{"compound": "a-In-Nb-O (In:Nb = 5:1) containing an H_i defect", "system": "charge state q = +1, hydroxyl with r(O–In) = 2.18, 2.21 Å, r(O–Nb) = 2.35 Å and r(H···O) = 1.73 Å to the next O", "method": "DFT (r2SCAN)", "remark": "a learned potential made the glass; this method's wavenumbers just missed their lab check", "ω(O-H), harmonic stretch [cm⁻¹]": 3225, "R_O-H [Å]": 0.990, "Bader charge on H [e]": 0.62}
{"compound": "a-In-Hf-O (In:Hf = 5:1) containing an H_i defect", "system": "charge +1, H bonded to an O whose In neighbours lie at 2.15, 2.22, 2.31 Å, next O at 1.57 Å from the H", "method": "DFT (r2SCAN)", "remark": "a learned potential made the glass; this method's wavenumbers just missed their lab check", "ω(O-H), harmonic stretch [cm⁻¹]": 2888, "R_O-H [Å]": 1.005, "Bader charge on H [e]": 0.63}
{"compound": "a-In-W-O (In:W = 5:1) containing an H_i defect", "system": "charge -1, H bonded to an O whose In neighbours lie at 2.26, 2.28, 2.52 Å, next O at 2.16 Å from the H", "method": "DFT (r2SCAN)", "remark": "a learned potential made the glass; this method's wavenumbers just missed their lab check", "ω(O-H), harmonic stretch [cm⁻¹]": 3635, "R_O-H [Å]": 0.971, "Bader charge on H [e]": 0.58}
{"compound": "a-In-Ga-Sn-O (In:Ga:Sn = 4:1:1) containing an H_i defect", "system": "charge +1, H bonded to an O whose In neighbours lie at 2.22, 2.25, 2.37 Å, next O at 2.08 Å from the H", "method": "DFT (r2SCAN)", "remark": "a learned potential made the glass; this method's wavenumbers just missed their lab check", "ω(O-H), harmonic stretch [cm⁻¹]": 3534, "R_O-H [Å]": 0.978, "Bader charge on H [e]": 0.62}
{"compound": "interstitial H in amorphous In-Y oxide (In:Y = 5:1)", "system": "charge +1, as a hydroxyl whose O is bonded to In at 2.22 Å, Y at 2.29 Å, In at 2.33 Å, with the next O 1.59 Å from H", "method": "DFT (r2SCAN)", "remark": "a learned potential made the glass; this method's wavenumbers just missed their lab check", "ω(O-H), harmonic stretch [cm⁻¹]": 3128, "R_O-H [Å]": 0.991, "Bader charge on H [e]": 0.61}
{"compound": "interstitial H in amorphous In2O3 (in cells of 150 atoms)", "system": "charge -1, as a hydroxyl whose O is bonded to In at 2.21 Å, In at 2.23 Å, In at 2.41 Å, with the next O 2.24 Å from H", "method": "DFT (r2SCAN)", "remark": "a learned potential made the glass; this method's wavenumbers just missed their lab check", "ω(O-H), harmonic stretch [cm⁻¹]": 3621, "R_O-H [Å]": 0.973, "Bader charge on H [e]": 0.56}
{"compound": "interstitial H in amorphous In-Si oxide (In:Si = 14:1)", "system": "charge +1, as a hydroxyl whose O is bonded to In at 2.16 Å, In at 2.21 Å, In at 2.32 Å, with the next O 1.93 Å from H", "method": "DFT (r2SCAN)", "remark": "a learned potential made the glass; this method's wavenumbers just missed their lab check", "ω(O-H), harmonic stretch [cm⁻¹]": 3631, "R_O-H [Å]": 0.972, "Bader charge on H [e]": 0.62}
{"compound": "a-In-Hf-Zn-O (In:Hf:Zn = 3:1:2) containing an H_i defect", "system": "charge -1, H bonded to an O whose In neighbours lie at 2.24, 2.30, 2.32 Å, next O at 1.94 Å from the H", "method": "DFT (r2SCAN)", "remark": "a learned potential made the glass; this method's wavenumbers just missed their lab check", "ω(O-H), harmonic stretch [cm⁻¹]": 3331, "R_O-H [Å]": 0.987, "Bader charge on H [e]": 0.60}